Computed values

With DFT (r2SCAN), we obtain for the Mn_Cu–Ti_Cu defect pair in copper (Fm-3m) (spin-up/spin-down pair at r = 2.67 Å, sites 2.53 Å apart in the undistorted lattice, 4 matrix atoms neighbouring both, periodic cell of 108 sites) a change in relaxation volume upon pair formation of -0.1 Å³, a largest displacement among the host lattice atoms of 0.07 Å, a Bader charge on Mn of 0.58 e, a closest Mn-Cu contact of 2.51 Å, a displacement of Mn from the ideal lattice site of 0.08 Å and a Bader charge on Ti of 1.34 e.
Calculations on interstitial C paired with Mg substituting for Mo in molybdenum (Im-3m) (supercell of 108 sites, pair distance 3.50 Å, 2 shared host neighbours, C with 6 neighbouring Mo) with DFT (r2SCAN) yield a change in relaxation volume upon pair formation of 0.0 Å³, a largest displacement among the host lattice atoms of 0.39 Å, a Bader charge on Mg of 1.51 e, a closest Mg-Mo contact of 2.78 Å, a displacement of Mg from the ideal lattice site of 0.02 Å and a Bader charge on C of -1.50 e.